A Zn-on-In substitution in Au3Ag7In2 (#10) (substituted fraction x = 1/4) was studied in r²SCAN, where its DOS near EF (about ±0.4 eV) equals 0.274 states/eV per atom.
Rh substituting for Co in Co2CuSi2 (P4/mbm) (1 in 12) was studied in r²SCAN, where its DOS near EF (about ±0.4 eV) equals 0.312 states/eV per atom.
Ba2AuIn4Ge3 (#115) was studied in r²SCAN, where its unit-cell parameter a equals 4.971 angstrom and its c-axis length equals 10.90 angstrom.
an AgCuAl(100) slab (#107) (7.8-Å-thick slab) was studied in r²SCAN, where its DOS near EF (about ±0.2 eV) equals 0.298 states/eV per atom.
Within OFR2, AgSb3Te4 (#139) is found to have a DOS near EF (about ±0.4 eV) of 0.477 states/eV per atom.
Na3AgAu2C6 (#12) was studied in PET-OMat-S (machine-learned potential), where its volume per atom equals 19.0 Å³/atom.
A Ni-on-Al substitution in Zr2FeAl3 (#194) (substituted fraction x = 1/18) was studied in HSEsol (remark: not the ground state), where its DOS near EF (about ±0.4 eV) equals 0.486 states/eV per atom, its near-EF spin polarization equals 15.39 %, its total spin moment per cell equals 9.753 Bohr magnetons and its maximum spin magnetic moment on a single atom equals 2.796 Bohr magnetons.
Within PBEsol, a H-on-O substitution (next to 1 Cu) in dicalcium cuprate (#71) (doped with 16.7% hydrogen) (remark: doubtful: the average over energy may be far from the value at the Fermi level itself, and can even change the other way) is found to have a DOS near EF (about ±0.4 eV) of 0.238 states/eV per atom.
Ga5P3As2 (Imm2) was studied in TASK (remark: doubtful), where its average electron effective mass equals 0.20 m₀.
Within r²SCAN+rVV10, a vanadium-on-Cr substitution in hashemite (barium chromate(VI)) (substituted fraction x = 1/8) is found to have a total spin moment per cell of 1 Bohr magnetons and a maximum spin magnetic moment on a single atom of 0.694 Bohr magnetons.
Within PBEsol, YAg6Al4 (#187) is found to have a DOS near EF (about ±0.4 eV) of 0.339 states/eV per atom.
Within r²SCAN, TaNb (R-3m) is found to have a DOS near EF (about ±0.4 eV) of 0.882 states/eV per atom.
The neutral In self-interstitial in Y3Pt2AgIn3 (#157) (27 atoms per supercell, pure elements as reference) was studied in HSE06 (remark: doubtful: it includes the strain energy of another functional's geometry), where its E_form equals 2.58 eV.
Within HSE06, the (101) surface plane of anatase (titanium(IV) oxide) (14.0-Å-thick slab) is found to have a ⟨dNN⟩ of 1.864 angstrom, a distance between the top and bottom atomic planes of the slab of 12.76 angstrom and a min. internuclear distance of 1.766 angstrom.
Within r²SCAN+SOC, a neutral Pt vacancy in Ba2Pt6BSb (#166) (periodic cell with 30 atoms) is found to have a DOS near EF (about ±0.4 eV) of 0.427 states/eV per atom.
A neutral Co interstitial in 4H-carborundum (72 atoms per supercell, pure elements as reference) was studied in MACE-MPA-0 (machine-learned potential), where its E_form equals 4.18 eV.
A P-on-O substitution (site 2 of 3) in ScAu3O6 (#2) (doped with 5.56% phosphorus) was studied in r²SCAN, where its total spin moment per cell equals 1 Bohr magnetons and its maximum spin magnetic moment on a single atom equals 0.353 Bohr magnetons.
Within r²SCAN, Ge substituting for As (site 1 of 2) in Al2PAs (C222) (1 in 12) is found to have an energy of substitution of 2.41 eV.
La4SbSe3 (#139) was studied in r²SCAN+SOC, where its DOS near EF (about ±0.4 eV) equals 0.558 states/eV per atom.
Neutral W on the Hf site in HfWC (#157) (periodic cell with 27 atoms) was studied in r²SCAN, where its DOS near EF (about ±0.4 eV) equals 0.370 states/eV per atom.
Within r²SCAN+D3(BJ), a neutral Ag vacancy in SrAg2Te2 (#139) (25 atoms per supercell, pure elements as reference) (remark: doubtful: it includes the strain energy of another functional's geometry) is found to have an E_form of 0.64 eV.
a BaCoSi(100) slab (#129) (5.8-Å-thick slab) was studied in r²SCAN, where its surface energy per unit area equals 0.95 J/m2.
The (11-20) surface of ScAgSn (P-6m2) (11.7 Å film) was studied in SevenNet-0 (machine-learned potential), where its surface energy per unit area equals 0.90 J/m2.
Ti substituting for Zr in beta-ZrSi (Cmcm) (1 in 12) was studied in r²SCAN+SOC, where its DOS near EF (about ±0.4 eV) equals 0.333 states/eV per atom.